Compound; Space group; Method; Result
C18H14Cl2N2Zn; P-1; r²SCAN+rVV10; "NN H–C separation 1.08 Å; NN N–C separation 1.32 Å; dNN(C–C) 1.37 Å; NN N–Zn separation 2.03 Å; NN Zn–Cl separation 2.24 Å"
SrAg2F8; I-4; r2SCAN meta-GGA; "energy above hull (E_hull) 0.0 meV atom⁻¹; energy of cohesion 3.37 eV/atom; ρ 4.80 g/cm³"
manganese cobalt germanide MnCoGe; P-62m; r2SCAN meta-GGA; cell volume per atom 13.1 Å³ per atom
Zr2TiNi2Pd2As4; Pm; r2SCAN meta-GGA; DOS at the Fermi level 0.16 per eV per atom
intermetallic Ba2Ag2Au15; R-3m; r2SCAN meta-GGA; "plasma frequency 3.83 eV; Fermi-surface rms average of vF 7.01 ×10⁵ m/s; product of resistivity and mean free path 25.2 ×10⁻¹⁶ Ω m²; lowest plasma frequency ωp 3.51 eV; ħω_p (max) 4.41 eV; ρλ product along the best axis 20.9 ×10⁻¹⁶ Ω m²"
Ti2ON2; P1; r2SCAN meta-GGA; "bulk modulus divided by modulus of rigidity 2.01; P-wave velocity VP 9.25 km s⁻¹; shear wave velocity 5.06 km s⁻¹; average acoustic velocity 5.64 km s⁻¹; Debye temperature (ΘD) 768 K; theoretical minimum κL 2.3 W/mK"
Sb3O2S3; I4/mmm; r²SCAN+rVV10; DOS at the Fermi level 0.014 per eV per atom
yttrium aluminum vanadium sulfide Y3AlVS7; P63; r2SCAN meta-GGA; magnetic moment 0.00 μB per atom
sodium thallium rhodium oxide Na4TlRh3O8; R-3m; r²SCAN shifted to the HSE06 gap; "refractive index in the long-wavelength limit 2.27; high-frequency relative permittivity 5.15; n(589 nm) 2.38; static electronic birefringence 0.333; birefringence at 589 nm 0.402; Abbe number Vd 14"
molybdenum chromium gallium carbide MoCr3Ga2C2; P3m1; r2SCAN meta-GGA; formation enthalpy -0.12 eV/atom
La4Co2Rh; I-42d; r2SCAN meta-GGA; "La-5d N(EF) per eV per La atom 0.72; La-4f N(EF) per eV per La atom 0.075; Co-3d N(EF) per eV per Co atom 0.60; Rh-4d N(EF) per eV per Rh atom 0.24"
intermetallic Mg2PdBi; Pmma; r2SCAN meta-GGA; "EFG Vzz (Pd) -2.58 ×10²¹ V/m²; Pd-site field-gradient asymmetry parameter 0.55; magnitude of CQ(Pd) 41.1 MHz; maximum palladium nuclear quadrupole resonance (NQR) frequency 11.7 MHz; EFG Vzz (Bi) 35.2 ×10²¹ V/m²; Bi-site field-gradient asymmetry parameter 0.97"